Relaxed structures from a DFT study of GaMe3 adsorbed on α-cristobalite SiO2(101) with 4.9 OCH3 per nm²

They can include metastable forms and reference structures, such as a clean host or a free molecule. Learned potentials proposed many of the starting structures, and made any amorphous part.

A slab (C11GaH41O64Si32), relaxed in r2SCAN+rVV10 with the first 40 atoms held:
149
Lattice="12.8567 0 0 -2.0524 12.6918 0 0 0 31" pbc="T T F"
H 7.08 2.814 5
H 3.353 5.987 5
H -0.375 9.16 5
H 8.755 12.333 5
H 1.73 0.184 5.474
H 10.859 3.357 5.474
H 7.132 6.53 5.474
H 3.405 9.703 5.474
O 5.86 1.102 6.332
O 2.133 4.275 6.332
O 11.262 7.448 6.332
O 7.535 10.621 6.332
Si 6.589 2.542 6.355
Si 2.862 5.715 6.355
Si -0.866 8.888 6.355
Si 8.264 12.061 6.355
Si 2.254 0.294 6.843
O 9.267 0.518 6.773
Si 11.383 3.467 6.843
O 5.539 3.691 6.773
Si 7.656 6.64 6.843
O 1.812 6.864 6.773
Si 3.929 9.813 6.843
O 10.941 10.037 6.773
O 0 2.816 6.898
O 9.129 5.989 6.898
O 5.402 9.162 6.898
O 1.675 12.335 6.898
Si 5.232 0.017 7.345
O 2.383 1.84 7.29
Si 1.505 3.19 7.345
O 11.512 5.013 7.29
Si 10.634 6.363 7.345
O 7.785 8.186 7.29
Si 6.907 9.536 7.345
O 4.058 11.358 7.29
O 7.806 2.577 7.414
O 4.078 5.75 7.414
O 0.351 8.923 7.414
O 9.48 12.096 7.414
Si 9.101 1.72 7.839
Si 5.374 4.891 7.841
Si 10.779 11.238 7.849
O 10.409 2.671 7.868
O 6.68 5.843 7.869
Si 1.651 8.066 7.855
O 2.958 9.014 7.862
O -0.776 12.195 7.864
O 5.292 0.661 8.826
O 1.538 3.811 8.843
O 10.655 6.998 8.83
O 6.95 10.149 8.837
O 8.865 1.129 9.32
O 5.149 4.277 9.317
O 10.581 10.663 9.343
O 1.464 7.497 9.355
O 1.954 11.517 10.149
Si 4.707 0.268 10.277
O 0.232 2.074 10.284
Si 0.977 3.507 10.325
O 9.326 5.274 10.267
Si 10.081 6.706 10.308
O 5.628 8.423 10.296
Si 6.373 9.86 10.314
O 3.612 1.389 10.706
O 9.049 7.863 10.745
O 5.335 11.03 10.7
Si 9.464 1.27 10.808
Si 5.756 4.402 10.805
O -0.046 4.662 10.78
Si -1.677 10.808 10.84
O 10.933 0.609 10.872
O 7.233 3.759 10.879
Si 2.036 7.655 10.866
O -0.199 10.188 10.931
O 3.51 6.997 10.976
Si 12.433 1.018 11.313
O 9.612 2.819 11.259
Si 8.739 4.181 11.296
O 5.865 5.944 11.262
Si 5.045 7.338 11.342
O 2.142 9.188 11.34
Si 1.324 10.592 11.345
O -1.598 12.359 11.304
O 5.878 0.339 11.392
O 2.195 3.484 11.4
O 11.296 6.719 11.367
O 7.573 9.909 11.395
Si 3.496 2.597 11.749
O 8.486 0.494 11.827
O 4.788 3.565 11.804
Si -0.261 5.886 11.822
O 1.053 6.823 11.847
Si 8.878 9.063 11.823
O 10.194 10.003 11.836
Si 5.145 12.198 11.805
O 1.46 11.38 12.705
O 12.436 1.729 12.774
O 8.805 4.86 12.764
O 5.237 7.958 12.825
O 3.327 1.931 13.255
O -0.584 5.37 13.324
O 8.611 8.527 13.324
O 4.928 11.622 13.291
H 10.491 1.737 13.504
C 11.495 1.419 13.794
H 0.644 3.767 13.8
H 6.487 6.637 13.825
H 9.876 6.933 13.764
H 6.209 10.063 13.779
H 8.287 3.158 13.869
H 11.486 0.35 14.021
C 8.743 4.146 13.99
C 5.562 7.198 13.98
H -1.282 12.019 13.968
H 3.121 3.839 14.085
C 9.625 7.93 14.131
H 10.53 8.545 14.142
C 5.952 11.07 14.111
H 6.851 11.694 14.091
Ga 1.213 12.463 14.145
C 0.384 4.763 14.167
H 1.285 5.382 14.231
H 4.752 6.508 14.238
H 2.578 7.724 14.151
H 3.028 9.421 14.17
C 3.426 2.833 14.375
H 9.751 4.029 14.393
H 1.35 8.951 14.416
C 2.383 8.679 14.645
H 5.63 0.569 14.709
H 11.787 1.961 14.694
H 4.454 2.851 14.739
H 8.143 4.724 14.696
C -0.641 12.433 14.746
H 5.704 7.896 14.806
H 1.046 0.737 14.999
H 9.235 7.856 15.147
H 5.569 11.032 15.132
C 4.852 0.028 15.247
H 2.762 2.472 15.161
H -0.049 4.678 15.165
H 3.207 11.74 15.502
H -0.723 11.808 15.639
C 2.618 8.59 16.146
H 4.61 0.554 16.173
H 3.652 8.321 16.373
H 1.975 7.839 16.61
H 2.415 9.542 16.64

A slab (C8H32O64Si32), relaxed in r2SCAN+rVV10 with the first 40 atoms held:
136
Lattice="12.8567 0 0 -2.0524 12.6918 0 0 0 27" pbc="T T F"
H 7.08 2.814 5
H 3.353 5.987 5
H -0.375 9.16 5
H 8.755 12.333 5
H 1.73 0.184 5.474
H 10.859 3.357 5.474
H 7.132 6.53 5.474
H 3.405 9.703 5.474
O 5.86 1.102 6.332
O 2.133 4.275 6.332
O 11.262 7.448 6.332
O 7.535 10.621 6.332
Si 6.589 2.542 6.355
Si 2.862 5.715 6.355
Si -0.866 8.888 6.355
Si 8.264 12.061 6.355
Si 2.254 0.294 6.843
O 9.267 0.518 6.773
Si 11.383 3.467 6.843
O 5.539 3.691 6.773
Si 7.656 6.64 6.843
O 1.812 6.864 6.773
Si 3.929 9.813 6.843
O 10.941 10.037 6.773
O 0 2.816 6.898
O 9.129 5.989 6.898
O 5.402 9.162 6.898
O 1.675 12.335 6.898
Si 5.232 0.017 7.345
O 2.383 1.84 7.29
Si 1.505 3.19 7.345
O 11.512 5.013 7.29
Si 10.634 6.363 7.345
O 7.785 8.186 7.29
Si 6.907 9.536 7.345
O 4.058 11.358 7.29
O 7.806 2.577 7.414
O 4.078 5.75 7.414
O 0.351 8.923 7.414
O 9.48 12.096 7.414
Si 9.106 1.719 7.842
Si 5.376 4.89 7.843
Si 1.65 8.064 7.846
Si 10.776 11.237 7.84
O 10.407 2.676 7.864
O 6.678 5.847 7.865
O 2.952 9.022 7.865
O -0.774 12.189 7.867
O 5.27 0.642 8.837
O 1.539 3.83 8.828
O 10.673 7.004 8.828
O 6.922 10.167 8.837
O 8.922 1.111 9.322
O 5.181 4.267 9.317
O 1.468 7.471 9.336
O 10.549 10.633 9.318
Si 4.735 0.381 10.337
O 0.241 2.126 10.308
Si 0.989 3.558 10.32
O 9.329 5.328 10.298
Si 10.108 6.742 10.315
O 5.617 8.492 10.349
Si 6.386 9.913 10.34
O 1.933 11.639 10.342
O -0.048 4.716 10.745
O 9.089 7.917 10.73
Si 9.552 1.298 10.799
O 3.695 1.54 10.756
Si 5.814 4.433 10.795
Si 2.076 7.622 10.828
O -0.197 10.108 10.816
Si -1.663 10.786 10.788
O 5.363 11.082 10.779
O 11.015 0.621 10.89
O 7.281 3.766 10.877
O 3.549 6.973 10.924
O 9.711 2.862 11.174
O 5.962 5.995 11.172
O -1.496 12.34 11.198
Si 12.531 0.998 11.311
Si 8.79 4.183 11.295
Si 5.075 7.335 11.333
O 2.192 9.178 11.262
Si 1.291 10.52 11.299
O 5.946 0.421 11.404
O 2.213 3.602 11.373
O 11.323 6.765 11.38
O 7.616 9.957 11.385
O 8.555 0.582 11.838
Si 3.508 2.751 11.817
O 4.831 3.688 11.837
Si -0.237 5.914 11.819
O 1.085 6.852 11.843
Si 8.906 9.101 11.823
O 10.235 10.035 11.847
Si 5.222 12.294 11.849
O -0.22 1.582 12.818
O 8.872 4.768 12.804
O 1.262 11.137 12.801
O 5.196 7.864 12.856
H 3.904 10.123 13.133
O 3.219 2.232 13.321
O -0.52 5.382 13.318
O 8.636 8.547 13.314
O 5.13 11.803 13.379
H 0.651 3.707 13.715
H 6.57 6.582 13.748
H 9.778 6.856 13.72
H -0.319 10.169 13.749
H 1.085 0.339 13.849
H 4.277 0.498 13.751
H 10.078 3.459 13.877
C 9.103 3.949 13.947
C 0.742 10.393 13.897
C 4.309 10.774 13.91
C 0.091 0.782 13.955
H 5.163 2.013 14.05
C 5.61 7.06 13.956
H 1.288 9.454 14.03
C 4.184 1.528 14.1
H 8.324 3.188 14.052
C 0.466 4.711 14.102
H 1.407 5.27 14.11
C 9.617 7.868 14.094
H 10.57 8.406 14.083
H 10.154 12.682 14.095
H 4.863 6.292 14.181
H 3.484 11.22 14.47
H 4.917 10.166 14.581
H 0.085 1.434 14.829
H 9.091 4.596 14.824
H 5.722 7.715 14.82
H 0.852 10.999 14.797
H 3.84 1.532 15.134
H 0.085 4.642 15.121
H 9.248 7.824 15.119

A slab (C8H32O64Si32), relaxed in r2SCAN+rVV10 with the first 40 atoms held:
136
Lattice="12.8567 0 0 -2.0524 12.6918 0 0 0 27" pbc="T T F"
H 7.08 2.814 5
H 3.353 5.987 5
H -0.375 9.16 5
H 8.755 12.333 5
H 1.73 0.184 5.474
H 10.859 3.357 5.474
H 7.132 6.53 5.474
H 3.405 9.703 5.474
O 5.86 1.102 6.332
O 2.133 4.275 6.332
O 11.262 7.448 6.332
O 7.535 10.621 6.332
Si 6.589 2.542 6.355
Si 2.862 5.715 6.355
Si -0.866 8.888 6.355
Si 8.264 12.061 6.355
Si 2.254 0.294 6.843
O 9.267 0.518 6.773
Si 11.383 3.467 6.843
O 5.539 3.691 6.773
Si 7.656 6.64 6.843
O 1.812 6.864 6.773
Si 3.929 9.813 6.843
O 10.941 10.037 6.773
O 0 2.816 6.898
O 9.129 5.989 6.898
O 5.402 9.162 6.898
O 1.675 12.335 6.898
Si 5.232 0.017 7.345
O 2.383 1.84 7.29
Si 1.505 3.19 7.345
O 11.512 5.013 7.29
Si 10.634 6.363 7.345
O 7.785 8.186 7.29
Si 6.907 9.536 7.345
O 4.058 11.358 7.29
O 7.806 2.577 7.414
O 4.078 5.75 7.414
O 0.351 8.923 7.414
O 9.48 12.096 7.414
Si 9.104 1.718 7.844
Si 5.377 4.891 7.844
Si 1.65 8.064 7.844
Si 10.779 11.237 7.844
O 10.407 2.674 7.865
O 6.679 5.848 7.865
O 2.952 9.02 7.865
O -0.775 12.193 7.865
O 5.26 0.653 8.831
O 1.532 3.827 8.831
O 10.661 6.999 8.831
O 6.934 10.173 8.831
O 8.91 1.115 9.328
O 5.182 4.288 9.327
O 1.456 7.461 9.327
O 10.585 10.635 9.328
Si 4.69 0.405 10.319
O 0.189 2.159 10.318
Si 0.963 3.578 10.319
O 9.318 5.332 10.319
Si 10.092 6.751 10.319
O 5.591 8.505 10.319
Si 6.365 9.924 10.319
O 1.863 11.678 10.319
O 3.67 1.586 10.725
O -0.058 4.758 10.725
O 9.072 7.931 10.725
O 5.344 11.104 10.725
Si 9.518 1.291 10.815
Si 5.791 4.464 10.814
Si 2.064 7.637 10.814
Si -1.664 10.81 10.814
O 10.984 0.623 10.919
O 7.256 3.796 10.918
O 3.529 6.969 10.919
O -0.198 10.142 10.919
O 9.665 2.853 11.203
O 5.939 6.026 11.202
O 2.211 9.199 11.202
O -1.516 12.372 11.203
Si 12.5 1.022 11.323
Si 8.773 4.194 11.322
Si 5.046 7.367 11.322
Si 1.319 10.54 11.323
O 5.902 0.443 11.387
O 2.174 3.616 11.387
O 11.304 6.789 11.387
O 7.576 9.962 11.387
O 8.52 0.548 11.844
Si 3.48 2.771 11.814
O 4.793 3.721 11.844
Si -0.248 5.944 11.814
O 1.066 6.894 11.844
Si 8.882 9.117 11.814
O 10.195 10.068 11.844
Si 5.154 12.29 11.814
O -0.248 1.609 12.829
O 8.88 4.782 12.829
O 5.155 7.954 12.829
O 1.428 11.126 12.829
O 3.203 2.222 13.308
O -0.523 5.395 13.308
O 8.606 8.568 13.308
O 4.878 11.741 13.308
H 4.38 0.556 13.722
H 0.656 3.731 13.722
H 9.783 6.902 13.722
H 6.058 10.077 13.722
H 0.978 0.287 13.861
H 10.103 3.46 13.864
H 6.391 6.638 13.858
H 2.667 9.812 13.858
C 0.022 0.803 13.971
C 9.145 3.975 13.971
C 5.432 7.148 13.97
C 1.705 10.319 13.97
H 12.085 0.067 14.13
C 4.195 1.564 14.096
H 5.133 2.126 14.093
H 8.352 3.238 14.125
C 0.468 4.739 14.096
H 1.406 5.302 14.094
H 4.642 6.407 14.129
C 9.598 7.911 14.096
H 10.537 8.472 14.091
H 0.919 9.575 14.126
C 5.87 11.084 14.097
H 6.808 11.648 14.095
H 0.071 1.464 14.837
H 9.191 4.635 14.838
H 5.479 7.809 14.836
H 1.749 10.978 14.837
H 3.818 1.509 15.118
H 0.092 4.683 15.118
H 9.222 7.857 15.118
H 5.492 11.027 15.118
